optB88-vdW on rev-vdW-DF2 geometries predicts that an ordered monolayer of the phosphonic acid C7H9O3P (R-PO(OH)2 → RPO3H* + ½ H2, R = benzyl) on adsorbate-free RuAl(110) (remark: this kind of calculation missed its lab check; r2SCAN+rVV10's magnetism here may be an artefact) has a grafting density that minimizes the energy per molecule (candidates 3.19 and 3.99) of 3.19 molecules/nm². BEEF-vdW on rev-vdW-DF2 geometries gives an ordered monolayer of the phosphonic acid C11H26NO3P (R-PO(OH)2 → RPO3H* + ½ H2, R = 11-aminoundecyl) on bare Pt(111) (remark: this kind of calculation missed its lab check; at one density or more, includes a rearrangement of the surface) an energetically most favorable coverage on a per-molecule basis (out of 3.75, 4.28 and 5) of 4.28 molecules/nm². optB88-vdW on rev-vdW-DF2 geometries predicts that an ordered monolayer of the sulfonic acid C18H38O3S (R-SO3H → RSO3* + H*, R = octadecyl, H* on a surface anion) on adsorbate-free wurtzite-structure ZnO(10-10) (remark: this kind of calculation missed its lab check) has an energetically most favorable coverage on a per-molecule basis (out of 2.39, 2.98 and 3.98) of 2.98 molecules/nm².